With r²SCAN+rVV10 with PBEsol's Born charges and ε∞, we obtain for a rock-salt MgO supercell with 1 of its 16 Mg atoms replaced by Be ((001) film at -1% biaxial strain, space group Cm, pseudocubic axes a ≤ b, single domain at 0 K and fixed strain) (remark: not checked against measurements; r2SCAN+rVV10 missed a lab check of how strain shifts anatase's soft mode; r2SCAN+rVV10 misses the rise in permittivity seen in real (Be,Mg)O films) a through-thickness polarization induced by a 1 MV/cm field (polarity with the stronger response) of 0.86 μC cm⁻² and an energy density ∫E dP on charging to 1 MV/cm in the softer of the two out-of-plane directions of 0.43 J/cm³.
With LDA, we obtain for anatase TiO2 with 1 Ti replaced by Sn in a supercell of 8 formula units (monodomain epitaxial (101) film, misfit strain 0%, P-42m symmetry, ideal anatase cell setting, at 0 K and constant strain) (remark: the same calculation in r2SCAN+rVV10 missed its lab check; r2SCAN+rVV10 missed a lab check of how strain shifts anatase's soft mode) a through-thickness polarization induced by a 1 MV/cm field (polarity with the stronger response) of 3.97 μC cm⁻² and an energy density ∫E dP on charging to 1 MV/cm in the softer of the two out-of-plane directions of 1.97 J/cm³.
Calculations on rutile-structured TiO2 with 2 aluminum substituted for titanium and 1 missing oxygen atom per 8 formula units ((001) film, biaxial strain η = +2%, minimum-energy configuration among those sampled, Cm space group, ideal rutile coordinates with a ≤ b, single domain, strain-clamped, at 0 K) with LDA (remark: the same calculation in r2SCAN+rVV10 missed its lab check; r2SCAN+rVV10 missed a lab check of how strain shifts anatase's soft mode; undoped rutile TiO2 comes out much too soft) yield a through-thickness polarization induced by a 1 MV/cm field (polarity with the stronger response) of 6.61 μC cm⁻² and an energy density ∫E dP on charging to 1 MV/cm in the softer of the two out-of-plane directions of 3.30 J/cm³.
With LDA, we obtain for perovskite SrTiO3 with 1 Hf for Ti in 4 formula units ((001) film at -2% biaxial strain, space group P4, pseudocubic axes a ≤ b, single domain at 0 K and fixed strain) (remark: the same calculation in r2SCAN+rVV10 missed its lab check; for one orientation of the dopants; the cell is polar, so this may be a frozen ferroelectric's response; r2SCAN+rVV10 missed a lab check of how strain shifts anatase's soft mode; omits the quantum motion that keeps real SrTiO3 non-polar) a through-thickness polarization induced by a 1 MV/cm field (polarity with the stronger response) of 3.99 μC cm⁻² and an energy density ∫E dP on charging to 1 MV/cm in the softer of the two out-of-plane directions of 2.06 J/cm³.
Calculations on rock-salt MgO with 1 Be for Mg in 16 formula units ((001) film clamped to the lattice of NbN, space group Cm, pseudocubic axes a ≤ b, single domain at 0 K and fixed strain) with PBEsol (remark: not checked against measurements; r2SCAN+rVV10 missed a lab check of how strain shifts anatase's soft mode; r2SCAN+rVV10 misses the rise in permittivity seen in real (Be,Mg)O films) yield a through-thickness polarization induced by a 1 MV/cm field (polarity with the stronger response) of 0.63 μC cm⁻² and an energy density ∫E dP on charging to 1 MV/cm in the softer of the two out-of-plane directions of 0.32 J/cm³.
Calculations on the perovskite polymorph of SrTiO3 ((110) film clamped to the lattice of LaNiO3, space group Imm2, pseudocubic axes a ≤ b, single domain at 0 K and fixed strain) with r²SCAN+rVV10 with PBEsol's Born charges and ε∞ (remark: this method missed its lab check; functionals disagree on whether it's polar; seems to include a switch that may be irreversible; the cell is polar, so this may be a frozen ferroelectric's response; r2SCAN+rVV10 missed a lab check of how strain shifts anatase's soft mode; omits the quantum motion that keeps real SrTiO3 non-polar) yield a through-thickness polarization induced by a 1 MV/cm field (polarity with the stronger response) of 26.95 μC cm⁻² and an energy density ∫E dP on charging to 1 MV/cm in the softer of the two out-of-plane directions of 5.75 J/cm³.
With LDA, we obtain for a perovskite cell of 4 SrTiO3 units with 1 of its titanium atoms replaced by zirconium (film orientation: (001), biaxial strain: +2%, space group: P1, axes: pseudocubic with a ≤ b, single domain, temperature: 0 K, fixed strain) (remark: the same calculation in r2SCAN+rVV10 missed its lab check; for one orientation of the dopants; the field probably drives it into or near another form; the cell is polar, so this may be a frozen ferroelectric's response; r2SCAN+rVV10 missed a lab check of how strain shifts anatase's soft mode; omits the quantum motion that keeps real SrTiO3 non-polar) a through-thickness polarization induced by a 1 MV/cm field (polarity with the stronger response) of 16.38 μC cm⁻² and an energy density ∫E dP on charging to 1 MV/cm in the softer of the two out-of-plane directions of 8.20 J/cm³.
With LDA, we obtain for a perovskite cell of 8 SrTiO3 units with 4 of its strontium atoms replaced by calcium (one quasi-random cell, (001) film clamped to the lattice of LaNiO3, space group Pm, pseudocubic axes a ≤ b, single domain at 0 K and fixed strain) (remark: the same calculation in r2SCAN+rVV10 missed its lab check; the perovskite cell's tilts and polarity may come from its cation order; for one orientation of the dopants; the cell is polar, so this may be a frozen ferroelectric's response; r2SCAN+rVV10 missed a lab check of how strain shifts anatase's soft mode; omits the quantum motion that keeps real SrTiO3 non-polar) a through-thickness polarization induced by a 1 MV/cm field (polarity with the stronger response) of 6.03 μC cm⁻² and an energy density ∫E dP on charging to 1 MV/cm in the softer of the two out-of-plane directions of 3.31 J/cm³.
With LDA, we obtain for rutile-structured TiO2 with 2 aluminum substituted for titanium and 1 missing oxygen atom per 8 formula units (single-domain (101) thin film coherent with IrO2, at 0 K and constant strain, energetically preferred among sampled configurations, P1 structure, axes of the rutile parent cell) (remark: the same calculation in r2SCAN+rVV10 missed its lab check; r2SCAN+rVV10 missed a lab check of how strain shifts anatase's soft mode; undoped rutile TiO2 comes out much too soft) a through-thickness polarization induced by a 1 MV/cm field (polarity with the stronger response) of 5.26 μC cm⁻² and an energy density ∫E dP on charging to 1 MV/cm in the softer of the two out-of-plane directions of 2.61 J/cm³.
Calculations on perovskite SrTiO3:La,Al (1 La_Sr + 1 Al_Ti per 4 f.u.) ((001) film, +3% biaxial misfit strain, most stable of the configurations tested, P1 phase, pseudocubic frame with a ≤ b, mechanically clamped single domain at 0 K) with LDA (remark: the same calculation in r2SCAN+rVV10 missed its lab check; for one orientation of the dopants; the cell is polar, so this may be a frozen ferroelectric's response; r2SCAN+rVV10 missed a lab check of how strain shifts anatase's soft mode; omits the quantum motion that keeps real SrTiO3 non-polar) yield a through-thickness polarization induced by a 1 MV/cm field (polarity with the stronger response) of 3.78 μC cm⁻² and an energy density ∫E dP on charging to 1 MV/cm in the softer of the two out-of-plane directions of 1.89 J/cm³.
Calculations on perovskite SrTiO3 ((110) film at -2% biaxial strain, space group Imm2, pseudocubic axes a ≤ b, single domain at 0 K and fixed strain) with PBEsol (remark: the same calculation in r2SCAN+rVV10 missed its lab check; functionals disagree on whether it's polar; seems to include a switch that may be irreversible; the cell is polar, so this may be a frozen ferroelectric's response; r2SCAN+rVV10 missed a lab check of how strain shifts anatase's soft mode; omits the quantum motion that keeps real SrTiO3 non-polar) yield a through-thickness polarization induced by a 1 MV/cm field (polarity with the stronger response) of 35.27 μC cm⁻² and an energy density ∫E dP on charging to 1 MV/cm in the softer of the two out-of-plane directions of 4.88 J/cm³.